Within transition-state theory on ωB97M-V//r²SCAN+rVV10, the etch step (*NH)2(*O)SiF + HF(g) + H2O(g) → (*NH)(*O)SiF2···*NH2 + H2O(g) (HF adding across the Si-N back bond, with H2O as the proton's relay; NH in place of two of the site's O neighbours) on silanol-terminated alpha-cristobalite SiO2 (101) surface, 4.9 OH nm⁻², all single silanols (1.63 nm² cell) (remark: r2SCAN+rVV10 missed its lab check on barriers) is found to have a log10 k_ads→TS (s⁻¹) at 25 °C, adsorbed state as reactant of -3.5, a log10 k_ads→TS (s⁻¹) at 250 °C, adsorbed state as reactant of 3.0 and a log10 k_ads→TS (s⁻¹) at 600 °C, adsorbed state as reactant of 6.4. Within transition-state theory on HSE06-D3(BJ)//r²SCAN+rVV10 with a CCSD(T) cluster correction, the reaction GeH3SiH3(g) + H* → SiH3* + GeH4(g) (exchange with a surface group; the two bonds swap partners) at a surface Ge atom next to Ge on H-passivated Si(001)-2×1 (2.36 nm² cell) (remark: not checked against measurements) is found to have a log10 surface reaction rate constant (s⁻¹, from the adsorbed state, 800 °C) of 1.6 and a log10 surface reaction rate constant (s⁻¹, from the adsorbed state, 1000 °C) of 3.4. The reaction SiH3Cl(g) → SiH2Cl* + H* (dissociative adsorption) at the two atoms of one dimer (bare Si and bare Si) on clean Si(001)-(2×1) (2.36 nm² cell) was studied in transition-state theory on rev-vdW-DF2//r²SCAN+rVV10 (remark: r2SCAN+rVV10 missed its lab check on barriers), where its log10 k_ads→TS (k in s⁻¹) at 800 °C equals 11.5 and its log10 k_ads→TS (k in s⁻¹) at 1000 °C equals 11.6. The ligand transfer F* + Hacac → acac* + HF, which hands acac to a top Zr atom (originally bonded to 6 F) on β-ZrF4(100) (1.54 nm² cell) was studied in transition-state theory on r²SCAN+rVV10 (remark: this method missed its lab check on barriers; the products lie above the transition state), where its log10 k_ads→TS (s⁻¹) at 150 °C, adsorbed state as reactant equals 6.4, its log10 k_ads→TS (s⁻¹) at 250 °C, adsorbed state as reactant equals 7.7 and its log10 k_ads→TS (s⁻¹) at 350 °C, adsorbed state as reactant equals 8.5.